Simulation summary

At the binary-encounter-Bethe (BEB) theory on G0W0 levels//ωB97X-D3(BJ) level, gaseous SnH (name: tin monohydride) (remark: not checked against measurements) shows an electron energy at the ionization cross section maximum of 42 eV.
According to binary-encounter-Bethe (BEB) theory on G0W0 levels//ωB97X-D3(BJ), gaseous BMe (name: methylboron) (remark: not checked against measurements) has an electron energy at the ionization cross section maximum of 66 eV.